Simulation summary

Crystal	System	Functional	Effective coordination number of H	Mean bond length of H [Å]
polar orthorhombic (Pca21) HfO2 with Al on 6.25% of the cation sites and H on 3.12% of the anion sites	stress-free, one quasi-random Hf30Al2O62H2 cell	r²SCAN+rVV10	2.9	2.030